First-principles data

Q: What does MS1 give for Ga4BN4As (space group R3m) (at 4 GPa)?
A: The calculated bandgap energy is 0.00 eV.

Q: What does hybrid DFT (HSE06) give for InGa2 (space group I4/mmm) (on the lattice of InSn2) (remark: doubtful: it relaxed to a cell whose proportions differ from the given one's by over 8%)?
A: The calculated bandgap energy is 0.00 eV.

Q: What does DFT (LDA) give for TiAlB4 (space group P6/mmm) (+3% biaxial strain in the (11-20) plane)?
A: The calculated bandgap energy is 0.00 eV.

Task: estimate the TPSS result for Al3BN3P (space group Cm).
Answer: calculated bandgap energy 0.00 eV

Q: What does hybrid DFT (HSE06) give for Ca4HgSe5 (space group R-3m)?
A: The calculated bandgap energy is 2.20 eV.

Q: What does PBEsol+DMFT give for rutile CuF2 (space group P42/mnm)?
A: The calculated bandgap energy is 5.78 eV.

Task: estimate the DD-r2SCANH result for Sc2In2BN5 (space group R3m).
Answer: calculated bandgap energy 1.93 eV

Task: estimate the GAM result for Ba5LiZn4 (space group P4/mmm).
Answer: calculated bandgap energy 0.00 eV